First-principles data

| compound | case | method | remark | thermochemical threshold E<sub>th</sub>(0 K) [eV] |
|---|---|---|---|---|
| the gas-phase ion-pair formation e⁻ + ReOF4 → ReF4⁺ + O⁻ + e⁻ | - | CCSD(T)//ωB97X-D3(BJ) | not checked against measurements; some of this molecule's thresholds have a large triples correction | 14.79 |
| gas-phase dissociative electron attachment e⁻ + TiCp(OMe) → TiCp⁻ + OCH3 | - | CCSD(T)//ωB97X-D3(BJ) | not checked against measurements; a ground state's spin is unsure | 4.60 |
| gas-phase dissociative ionization e⁻ + MnCpF → MnF⁺ + Cp + 2 e⁻ | - | CCSD(T)//ωB97X-D3(BJ) | not checked against measurements | 11.44 |
| gas-phase dissociative ionization e⁻ + Hf(OMe)4(NMe3) → Hf(OMe)3(NMe3) + OCH3⁺ (rearranged) + 2 e⁻ | - | ωB97M-V//ωB97X-D3(BJ) | not checked against measurements | 12.37 |
| gas-phase ion-pair formation e⁻ + MoOCl(NMe2) → MoOCl⁻ + NMe2⁺ (rearranged) + e⁻ | - | CCSD(T)//ωB97X-D3(BJ) | not checked against measurements; some of this molecule's thresholds have a large triples correction; a ground state's spin is unsure | 7.63 |
| gas-phase ion-pair formation e⁻ + Nb(NtBu)F → Nb(NtBu)⁺ + F⁻ + e⁻ | - | CCSD(T)//ωB97X-D3(BJ) | not checked against measurements; some of this molecule's thresholds have a large triples correction | 9.15 |
| gas-phase dissociative ionization e⁻ + AuCl(PMe3) → AuCl + PMe3⁺ + 2 e⁻ | - | CCSD(T)//ωB97X-D3(BJ) | not checked against measurements | 10.98 |
| gas-phase dissociative ionization e⁻ + MnCp(CO)2(PF3) → Mn(CO)2(PF3)⁺ + Cp + 2 e⁻ | - | ωB97M-V//ωB97X-D3(BJ) | not checked against measurements; the double hybrid and the other functionals disagree | 11.09 |
| gas-phase dissociative electron attachment e⁻ + Pd(NH2)(hfac) → Pd(hfac)⁻ + NH2 | hfac: hexafluoroacetylacetonato | r2SCAN-D4//ωB97X-D3(BJ) | not checked against measurements | 0.54 |
| gas-phase dissociative ionization e⁻ + CrCp(CO)2(NO) → Cr(CO)2(NO) + Cp⁺ + 2 e⁻ | - | ωB97M-V//ωB97X-D3(BJ) | not checked against measurements; the double hybrid and the other functionals disagree; spin-contaminated | 12.39 |
| gas-phase dissociative ionization e⁻ + BMe2Ph → BMePh + CH3⁺ + 2 e⁻ | - | r2SCAN-D4//ωB97X-D3(BJ) | not checked against measurements | 14.22 |
| gas-phase dissociative ionization e⁻ + S(NEt2)2 → S(NEt2) + NEt2⁺ (rearranged) + 2 e⁻ | - | PBE0-D3(BJ)//ωB97X-D3(BJ) | not checked against measurements | 7.03 |
| gas-phase ion-pair formation e⁻ + NbCl4(OtBu) → NbCl4⁻ + OtBu⁺ (rearranged) + e⁻ | - | ωB97M-V//ωB97X-D3(BJ) | not checked against measurements | 6.48 |
| the gas-phase dissociative ionization e⁻ + MoEtCl4 → MoCl4⁺ + C2H5 + 2 e⁻ | - | CCSD(T)//ωB97X-D3(BJ) | not checked against measurements; some of this molecule's thresholds have a large triples correction | 9.87 |
| the gas-phase dissociative ionization e⁻ + P(NH2)(OtBu)2 → P(OtBu)2⁺ + NH2 + 2 e⁻ | - | PBE0-D3(BJ)//ωB97X-D3(BJ) | not checked against measurements | 9.37 |
| gas-phase dissociative electron attachment e⁻ + Ru(CO)3(NCMe) → Ru(CO)2(NCMe)⁻ + CO | NCMe: acetonitrile | PBE0-D3(BJ)//ωB97X-D3(BJ) | not checked against measurements | 0.23 |